DFT results

Crystal; Space group; Case; Functional; Remark; Result
Bi segregated at the Σ9 (221)[1-10] symmetric tilt grain boundary in bcc Mo; -; preferred segregation site, areal solute density 1/0.89 nm⁻²; r²SCAN; -; "d_min(Bi-Mo) at the Bi solute 2.87 Å; net Bader charge of the Bi solute -0.15 e; volume of the Voronoi polyhedron around the Bi solute 20.4 Å^3"
α-cristobalite SiO2(101) surface with 4.9 single silanol groups per nm²; -; "band of the scissor of CH2 bonded to C and N (mixed with the antisymmetric deformation of CH3 bonded to C; one mode per cell) at the reacting site before the step O-Hf(NEtMe)(OH)2* + H2O → O-Hf(OH)3* + HNEtMe (earlier: Hf(NEtMe)4 binds at O-H and loses NEtMe as HNEtMe, then H2O replaces the grafted group's NEtMe with OH, releasing HNEtMe (twice)), 1.6 nm² supercell"; PBEsol; "not checked against measurements; rough, from few k-points"; IR band intensity per simulation cell (sum over both field directions parallel to the surface) 2.9 km/mol
anatase TiO2 with 4 Mg for Ti and 8 Sb for Ti in 12 formula units; -; lowest arrangement found, stress-free, space group Cm; r²SCAN+rVV10; not checked against measurements; "smallest lattice constant 3.920 Å; intermediate lattice parameter 3.921 Å; largest of the lattice constants a, b and c 9.769 Å; V per formula unit 37.54 Å^3; largest atomic shift from an ideal position 0.14 Å"
gas-phase protolysis Pt(CH3)(NH2)(cod) + NH3 → Pt(NH2)2(cod) + CH4; -; cod: 1,5-cyclooctadiene; PBE0-D3(BJ)//ωB97X-D3(BJ); the same calculation in ωB97M-V missed its lab check on transition metals' reaction enthalpies; enthalpy of reaction at 298 K -1.5 kJ mol⁻¹
beta-Ga2O3; C2/m; Be on Ga's site next to Cl on O's site, charge +1, spin 1/2, on the Ga site with 4 O at a mean 1.84 Å and the O site with 3 Ga at a mean 1.91 Å, about C1 symmetry, nucleus: Ga with 4 O at 1.82 to 1.94 Å, 1.94 Å from the atom with the most spin; PBEsol on HSE06 geometries; the isotropic part lacks core polarization; "gallium-69 contact hyperfine constant -49.8 MHz; axial hyperfine coupling constant b of ⁶⁹Ga (with A∥ = a + 2b) 1.24 MHz"
amorphous ternary oxide containing indium and zinc in a mole ratio of 1 to 2; -; "O atom (bonded to 1 In and 3 Zn; 2.89 Å from the defect) at interstitial H (charge -1; as a hydroxyl; nearest metals Zn at 2.2 Å, Zn at 2.2 Å, Zn at 2.6 Å, In at 2.7 Å and In at 2.9 Å)"; HSE06 on r²SCAN geometries; "such values missed their lab check; a learned potential made the glass; it may ionize in a larger cell; metals trap two of the electrons, and in HSE06 such forms are almost never as stable as charge +1"; C_Q(¹⁷O) -2.50 MHz
the reaction Ti(NH2)(HI)I2* → Ti(NH2)I2* + HI* on N/Ti-terminated TiN(100); -; -; r²SCAN+rVV10//rev-vdW-DF2; "the same calculation in rev-vdW-DF2 missed its lab check; a bond is so stretched that an adsorbate may be little more than its pieces; no saddle was found on the path; the top lies below the separated reactants or products"; forward barrier on the proposed reaction coordinate, measured from the adsorbed reactant 0.10 eV
amorphous InGaZnO4 (cooled at 270 K/ps); -; "O atom (neighbours Ga at 1.89 Å (which has 4 O), In at 2.08 Å (3 O), In at 2.17 Å (5 O); 3.21 Å from the defect) at an O vacancy holding one H (charge 0; as H on metal; the missing O was bonded to 2 In, 1 Ga and 1 Zn; nearest metals Ga at 1.8 Å, Zn at 2.0 Å, In at 2.3 Å, In at 3.6 Å and In at 3.7 Å)"; r²SCAN; "a learned potential made the glass; this form is never the stable one in HSE06"; "s-orbital spin population in the atom's PAW sphere 0.008 electrons; p component of the local spin magnetization in the PAW sphere 0.063 electrons"
rutile TiO2; P42/mnm; Mo on Ti's site, charge -1, spin 3/2, about D2h symmetry, nucleus: O with 2 Ti at 1.91 Å and 1 Mo at 2.05 Å, 2.05 Å from the atom with the most spin, mean of 2 alike; PBEsol on HSE06 geometries; -; "a_iso(¹⁷O) 3.16 MHz; ¹⁷O dipolar hyperfine coupling T (A∥ = a_iso + 2T) -0.82 MHz; e²qQ/h for ¹⁷O -1.54 MHz; Voronoi spin population of the atom 0.049 electrons"
silicon-rich amorphous SiN:H containing 13 at.% hydrogen (modeled as Si52N56H16); -; reaction Si-Si + H2 → Si-H + H-Si of one molecule with one Si-Si bond, at one 2.37 Å bond picked as typical, with the attacked Si bonded to 2 N and 2 Si, and the leaving Si to 1 H, 2 N and 1 Si at angles of 100°, 114° and 119° to the bond; transition-state theory on r²SCAN+rVV10; "not checked against measurements; the glass is a bond-switching model; other bonds change too; may be several orders of magnitude too high; the highest of 2 saddles; a higher saddle may lie on the way; no tunnelling or back reaction"; "log10 of the first-order rate constant in s⁻¹ at 25 °C for a molecule adjacent to the bond -36.9; log10 of the reaction rate per bond in s⁻¹ at 25 °C, in equilibrium with the gas at 1 bar -40.2"
cubic Y2O3; Ia-3; vacancy of Y, on the Y site with 6 O neighbours at a mean 2.28 Å, net spin 3 μB at charge +2 and 2 μB at charge +1; DD-r²SCAN; "the spin is unsure; the host also self-traps holes; from an extrapolated curve; such barriers missed their lab check, and real ones can be far lower"; classical hole capture barrier at charge +1 from the configuration coordinate diagram 0.01 eV
ZrC (zirconium carbide); No. 225; sheared along [11-2] on (111), cell otherwise free to relax; r²SCAN; past the first instability in r2SCAN; "strain along the plane normal under 38.5% shear 9.9 %; strain along the plane normal under 42% shear 11.7 %; strain along the plane normal under 45.5% shear 13.8 %; strain along the plane normal under 49% shear 16.0 %; strain along the plane normal under 52.5% shear 18.6 %"